Calculated properties

DFT-r2SCAN predicts that the (10-1) surface of Cs3FeO3 in P21/c has an E_surf of 0.25 J/m^2.